PBEsol run on tetragonal perovskite BaTiO₃ finished: energy relative to the Pm structure = 0.82 meV/atom
PBE+D2 run on wurtzite SiGe (space group P6₃mc) (remark: doubtful: it includes the strain energy of another functional's geometry) finished: energy relative to the Pm structure = 13.32 meV/atom